compound	symmetry	theory	magnetic moment per atom [μ_B/atom]
Mn2AuC	R-3m	r2SCAN meta-GGA	0.00
Ba12Sr3In	P4/mmm	r2SCAN meta-GGA	0.00
MoNi4Pt3	Immm	r2SCAN meta-GGA	0.39
Ra3Yb4O9	R32	r2SCAN meta-GGA	0.25
Tl2NpCl6	P21/c	r2SCAN+rVV10	0.33
KAgPaSe3	Cmcm	r2SCAN+rVV10	0.00
RaFeIO6	P312	r2SCAN meta-GGA	0.00
FeNiGaAl	F-43m	r2SCAN meta-GGA	0.00
Ni2ScSbO6	R3	r2SCAN+U	0.00
RbAuUSeS2	Cmcm	r2SCAN+rVV10	0.00
Sc5Ni2Ag	I4/mcm	r2SCAN meta-GGA	0.07
La2ScIn2	Immm	r2SCAN meta-GGA	0.30
CoZr3Se6	R-3	r2SCAN meta-GGA	0.00
FeRh2Zn	P4/mmm	r2SCAN meta-GGA	1.15
Ti3Mn	Immm	r2SCAN meta-GGA	0.00
ZnMnO2	I-42d	r2SCAN+U	0.00
Cr2FePd8	C2/m	r2SCAN meta-GGA	0.00
Ba2CuTaO6	Fm-3m	r2SCAN meta-GGA	0.00
TlGdW2O8	C2/c	r2SCAN meta-GGA	0.00
TiVMn2	P4/mmm	r2SCAN meta-GGA	0.24
CrNi9Al2	P4/mmm	r2SCAN meta-GGA	0.02
Tl3Zn2NiF9	P-3m1	r2SCAN+U	0.00
RhPd4Pt5	P4/mmm	r2SCAN meta-GGA	0.36
Rb2KRuF6	C2/m	r2SCAN meta-GGA	0.10
NaAg(CO3)2	R-3	r2SCAN meta-GGA	0.20
Ag3Sb2F18	P21/c	r2SCAN+rVV10	0.00
NiFeCr4S8	F-43m	r2SCAN meta-GGA	0.43
Y2MgNi9	R3m	r2SCAN meta-GGA	0.21
Mg2ZnMnO4	I-42m	r2SCAN+U	0.00
C6H4Cl2CuN2	P21/c	r2SCAN+rVV10	0.07
TiCo6P4	P-6m2	r2SCAN meta-GGA	0.36
Y2Bi2O7	Fd-3m	r2SCAN meta-GGA	0.07